rhombohedral In₃Te₂ [R3̄m] by r²SCAN → modulus of rigidity (G) 19 GPa, elastic modulus (E) 47 GPa
Rb2Zn5As4 [Cmcm] by r2SCAN+rVV10 → modulus of rigidity (G) 34 GPa, elastic modulus (E) 83 GPa
orthorhombic BiSc₃Te₂ [Immm] by r2SCAN+rVV10 → modulus of rigidity (G) 37 GPa, elastic modulus (E) 93 GPa
Rb2Cu2ZrS4 [C2/m] by r2SCAN+rVV10 → modulus of rigidity (G) 31 GPa, elastic modulus (E) 78 GPa
Ti2Ni3Cu3 [Pmm2] by r²SCAN → modulus of rigidity (G) 70 GPa, elastic modulus (E) 186 GPa
orthorhombic Sr₂CuGeSi₂ [Fmmm] by r²SCAN → modulus of rigidity (G) 51 GPa, elastic modulus (E) 122 GPa
tetragonal CaLaIr₄Ga₄ [P4/mmm] by r²SCAN → modulus of rigidity (G) 54 GPa, elastic modulus (E) 141 GPa
monoclinic Sr₂Pd₆Sb [C2/m] by r2SCAN+rVV10 → modulus of rigidity (G) 31 GPa, elastic modulus (E) 85 GPa